Crystal & Space group & measured & Theory & Density [g/cm³] & Energy above competing phases [meV/atom] & Cohesive energy [eV/atom] \\
\hline
lead fluoride sulfate (Pb$_{2}$(SO$_{4}$)F$_{2}$) & C2/c & density 6.96 g/cm³ (grandreefite, single crystal, calculated from X-ray cell) & r²SCAN+rVV10 & 7.11 & -2 & 4.45 \\